Calculated properties

According to r²SCAN, SrPt4B4 [No. 87] has a CIE 1976 lightness of 78, an a* of -2, a CIELAB b* of 4 and a chroma C* of 4. According to r²SCAN, ZrCd3 [Pm-3m] has a CIE 1976 lightness of 70, an a* of 0.00, a CIELAB b* of 4 and a chroma C* of 4.